Formula & Method & Breaking Ti-N bond distance at the TS [Å] & TS imaginary mode frequency with a frozen slab (absolute value) [cm^-1] & net QTAIM charge on the adsorbate in the transition state [e] & Zero-point vibrational energy correction to the forward reaction barrier [eV] \\
\hline
reaction Ti(NH2)(Cp)* → Ti(Cp)* + NH2* on N/Ti-terminated TiN(100) & rev-vdW-DF2 & 3.25 & 139 & -0.10 & -0.02 \\